Simulation summary

Ba1 Cd4 Mg4 (#139) was studied in PBEsol, where its E_f equals -0.19 eV per atom.
Ba3 I8 Ra5 Te8 (#8) was studied in r2SCAN+rVV10, where its E_f equals -1.74 eV per atom.